Calculated properties

Cs4SnPb3F12 [Im-3m]
functional: PBE
remark: doubtful: it includes the strain energy of another functional's geometry
energy of mixing from CsPbF3 and CsSnF3 in the Pm-3m structure: 0.527 meV/atom